Simulation summary

r2SCAN run on MnNi3Zn2 (space group P-3m1, trigonal), (10-10) surface plane, film thickness 7.0 Å finished: specific surface energy = 2.1 J/m^2